Computed values

1. HfO2 (Pca21), Sc on Hf's site next to Si on Hf's site, charge -2, spin 1/2, about C1 symmetry, nucleus: Si with 3 O at 1.68 to 1.70 Å, part of the defect and with the most spin: DD-PBE0 on HSE06 geometries (remark: the electron may be partly the host's own) spin density integrated over the atom's Voronoi cell 0.599 electrons
2. 4H-silicon carbide, sulfur–nitrogen complex (S<sub>C</sub>–N<sub>i</sub>), 4H polytype, charge 0, spin 1/2, on the hexagonal site of C, about C1 symmetry, nucleus: Si with 3 C at 1.84 to 1.88 Å, 1 S at 2.14 Å and 1 Si at 2.63 Å, with the most spin: PBEsol on HSE06 geometries (remark: this charge is never the stable one) spin density integrated over the atom's Voronoi cell 0.199 electrons